Simulation summary

| Crystal | Symmetry | Case | Method | Remark | Result | expt. |
|---|---|---|---|---|---|---|
| YTiB4 | Pbam | double counting: fixed, bands: r2scan, kelvin: 600 | r2SCAN+DMFT at 600 K with a fixed double counting, paramagnetic | - | DMFT spectral gap in the paramagnetic state 0.0 eV; mass enhancement m*/m from DFT+DMFT 1.16; DMFT-calculated electronic heat capacity coefficient per f.u. 7.5 mJ/(mol K²); largest screened local moment along one axis from paramagnetic DMFT 0.17 Bohr magnetons; largest instantaneous local magnetic moment along one axis from DMFT 1.52 Bohr magnetons | - |
| Mn2Ni | I4/mmm | - | PBEsol+DMFT at 600 K with a fixed double counting, paramagnetic | - | DMFT spectral gap in the paramagnetic state 0.0 eV; largest instantaneous local magnetic moment along one axis from DMFT 3.66 Bohr magnetons; largest screened local moment along one axis from paramagnetic DMFT 3.49 Bohr magnetons | - |
| Ca$_{3}$Mn$_{3}$N$_{5}$ | P$\bar{1}$ | - | PBEsol+DMFT at 600 K | - | magnetic-ion contribution to the states at the poorer edge of the DMFT gap (0 if there is no gap or a wide band sets it) 0.00 %; DMFT average long-lived local moment per Mn atom 3.00 Bohr magnetons | - |
| BaCa2Ti2O7 | I4/mmm | - | r²SCAN | - | net spin moment 0.00 Bohr magnetons per atom | - |
| LiSi$_{2}$N$_{3}$ | Cmc2$_{1}$ | - | AFQMC on cohesion (with the RPA's size correction) | - | AFQMC cohesive energy 5.62 eV/atom; ratio of the correlation contribution to the total cohesive energy 36.4 % | - |
| Ag2BeSiTe4 | I-4 | - | a photovoltaic cell's simulation (drift-diffusion, with HSE06's gap and AMSET on r2SCAN's bands) | - | light-to-electricity conversion efficiency under the lamp 19.1 %; J–V curve fill factor under lamp irradiation 73 %; short-circuit responsivity under the lamp spectrum 425 mA/W; open-circuit voltage under lamp illumination 0.61 V | - |
| V$_{2}$GaC | P6$_{3}$/mmc | - | the RPA on formation and cohesion (on r2SCAN's orbitals) | - | RPA energy of formation ΔE$_{f}$ -0.559 eV/atom | - |
| TiVCu | P4/nmm | - | r²SCAN | - | highest magnetic moment on any atom 1.09 Bohr magnetons; μ_0M_s 0.00 T; magnitude of the spin polarisation of the Fermi-level density of states 0.00 %; energy of the lowest non-ferromagnetic order relative to the ferromagnetic state -16 meV per magnetic atom | - |
| ZrWTc$_{2}$ | Fm$\bar{3}$m | - | r²SCAN | - | cell volume per atom 16.1 Å³/atom | - |
| rubidium mercury tin telluride (Rb2HgSnTe4) | I-42m | - | DD-RSH-CAM with spin-orbit coupling | - | theoretical E$_{g}$^dir − E$_{g}$ (DD-RSH-CAM) 0.49 eV | - |
| MnFe$_{5}$Co$_{6}$ | Immm | - | r2SCAN+DMFT at 600 K with a fixed double counting, paramagnetic | - | DMFT spectral gap in the paramagnetic state 0.0 eV; instantaneous local moment (DFT+DMFT) 3.483 Bohr magnetons; long-lived local magnetic moment (DMFT) 3.25 Bohr magnetons | - |
| In$_{4}$GeS$_{4}$ | Pa$\bar{3}$ | - | HSE06 | - | theoretical direct band gap 2.02 eV | - |
| Hf$_{2}$Ti$_{3}$Ge$_{4}$ | P2$_{1}$/c | - | r²SCAN | - | theoretical E$_{g}$ 0.00 eV | - |
| strontium thioaluminate (SrAl$_{2}$S$_{4}$) | Cccm | - | diffusion Monte Carlo on cohesion (with LDA's fixed nodes) | - | DMC cohesive energy 4.63 eV/atom | - |
| Pd4Au4Cd | I4/mmm | (301) surface | r²SCAN | - | surface formation energy 1.16 J/m2 | - |
| NaBa$_{2}$Al$_{2}$H$_{11}$ | I4/mmm | - | the RPA on formation and cohesion (on r2SCAN's orbitals) | - | cohesive energy in the random-phase approximation 2.68 eV/atom; RPA energy of formation ΔE$_{f}$ -0.39 eV/atom | - |
| (0001)-oriented corundum-type titanium(III) oxide surface | R$\bar{3}$c | - | r²SCAN | - | surface formation energy 1.84 J/m2 | - |
| Sm$_{2}$MgRh$_{2}$ | Immm | - | r²SCAN | 4f moments left out | net spin moment 0.00 Bohr magnetons per atom | - |
| CaV2(PO4)2 | C2/c | - | derived from the RPA on the spins' coupling (on r2SCAN+U's orbitals) | - | energy gain of the best antiparallel spin arrangement over parallel alignment in the random phase approximation 25 meV per magnetic atom | - |
| rock-salt LaN | Fm-3m | - | r²SCAN | - | E$_{form}$ -1.52 eV/atom | formation enthalpy -302 kJ/mol (rock salt) |
| IrGe$_{4}$ | P3$_{1}$21 | - | r2SCAN+rVV10 | - | theoretical E$_{g}$ 0.00 eV | - |
| (21$\bar{1}$)-oriented RbNaPbO$_{3}$ surface | P2$_{1}$/m | - | r2SCAN+rVV10 | - | surface formation energy 0.51 J/m2 | - |
| gibbsite Al(OH)3 | P21/c | - | derived from the RPA on the volume (on r2SCAN's orbitals) | - | mass density ρ within the random phase approximation (RPA) 2.406 g cm⁻³ | density 2.42 g/cm³ (monoclinic, 298 K) |
| Cu$_{2}$CdSiTeS$_{3}$ | Cm | - | HSE06 | - | theoretical E$_{g}$ 1.71 eV | - |